Calculated properties

Calculations on rock salt CrN(110) [Fm3̄m] (thickness t = 8.6 Å) with revPBE (remark: not the ground state; doubtful: it includes the strain energy of another functional's geometry) yield a γ_surf of 1.0 J/m2.

Calculations on the (110) surface of gupeiite (Fe₃Si) (thickness t = 5.9 Å) with DFT-PBE yield a γ_surf of 2.2 J/m2.

Calculations on Te₈Se(100) [C2] (thickness t = 11.1 Å) with DFT-PBE (remark: doubtful: it includes the strain energy of another functional's geometry) yield a γ_surf of 0.1 J/m2.

With DFT-PBE, we obtain for AlInCu₂O₄(010) [C2/m] (thickness t = 4.6 Å) a γ_surf of 0.9 J/m2.

Calculations on W₂Si₃Ge(010) [Amm2] (thickness t = 4.6 Å) with DFT-PBE yield a γ_surf of 2.0 J/m2.

Calculations on the (010) surface of HfVSi4 [Amm2] (5.3 Å film) with MACE-MPA-0 (machine-learned potential) yield a γ_surf of 1.8 J/m2.

Calculations on Al₆AuPtLa₂(010) [Cm] (thickness t = 8.7 Å) with MACE-MPA-0 (machine-learned potential) yield a γ_surf of 1.2 J/m2.

With MACE-MPA-0 (machine-learned potential), we obtain for the (110) surface of LiGaO2 [P4/mmm] (6.4 Å film) a γ_surf of 0.3 J/m2.